At the HSE06@PBE level, Mo2S3Se (space group Pm) shows a theoretical Eg^dir of 1.913 eV.